First-principles data

Calculations on InGaAsP in Cc with r2SCAN yield an energy of mixing from InGaP2 and InGaAs2 in the I-42d structure of 3.125 meV/atom.

Calculations on Zr3Ti3Ge2P in P-62m with PBEsol (remark: doubtful) yield a phonon-limited resistivity at 300 K of 43.3 μΩ cm.

Calculations on the Nb-Ir compound NbIr in P2_1/m with LDA yield a computed band gap of 0.00 eV. Experiment gives NbIr (phase not stated) a band gap of 0 eV (a metal, no gap).

Calculations on the tantalum tungsten molybdenum phosphide TaWMo2P4 in Pmm2 with r²SCAN+D3(BJ)-ATM yield a volume of 14.6 Å³/atom.

With PBEsol, we obtain for the iridium nickel silicide Ir4NiSi2 in R-3m (+1.5% biaxial strain in the (0001) plane) a lowest optical phonon at the zone centre (negative if imaginary) of 108.1 cm⁻¹.

With PBEsol, we obtain for the lanthanum gold magnesium antimonide LaAuMgSb2 in P3m1 an elastic constant C33 of 64.32 GPa, an elastic constant C44 of 8.20 GPa, a Poisson's ratio (Hill average) of 0.346, a longitudinal speed of sound in a polycrystal of 3.349 km/s, a transverse speed of sound in a polycrystal of 1.627 km/s and an elastic Debye temperature of 176.8 K.

Calculations on TiSi2C3 in P3m1 (at 10 GPa) with r2SCAN yield a change in volume of -4.435 %.

Calculations on K2LiSb in R3m with HSEsol (remark: without LO-TO splitting) yield a top optical phonon of 259 cm-1.